Calculated properties

As4MgSn2Zn (No. 82)
functional: r2SCAN+rVV10
thermal pressure coefficient along the a axis at 300 K: 0.91 MPa/K
∂Pb/∂T at constant strain at 300 K: 0.91 MPa/K
thermal pressure slope ∂Pth/∂T along c at 300 K: 0.90 MPa/K